Simulation summary

unsupported (100) nanosheet comprising 4 cationic layers of antipolar Pbca-HfO$_2$, indexing cell: 10.0 × 5.2 × 5.0 Å, adsorbates: none
functional: r2SCAN+rVV10
remark: not checked against measurements; it may have no barrier to the lower form; only metastable; the k-mesh can miss a band edge
ionisation energy (mean of both faces): 7.45 eV
electron affinity (mean of both faces): 3.14 eV
calculated band gap (counting any surface states): 4.31 eV

vacuum-separated Hf$_{0.5}$Zr$_{0.5}$O$_2$ (011) slab containing 5 cation planes and constructed from the non-centrosymmetric orthorhombic structure (space group Pca2_1), [001] polar axis, Hf and Zr on alternating atomic planes, pristine surfaces
functional: r2SCAN+rVV10
remark: the same calculation in HSE06 missed its lab check; it may have no barrier to the lower form; only metastable; the k-mesh can miss a band edge
ionisation energy (from the bulk band edge, polarization's positive face): 5.61 eV
ionisation energy (from the bulk band edge, polarization's negative face): 7.03 eV

vacuum-separated ZrO$_2$ (110) slab containing 10 cation planes and constructed from the non-centrosymmetric orthorhombic structure (space group Pca2_1), polar axis [001], no adsorbates
functional: r2SCAN+rVV10
remark: not checked against measurements; the k-mesh can miss a band edge
ionisation energy (mean of both faces): 5.82 eV
electron affinity (mean of both faces): 1.84 eV
calculated band gap (counting any surface states): 3.98 eV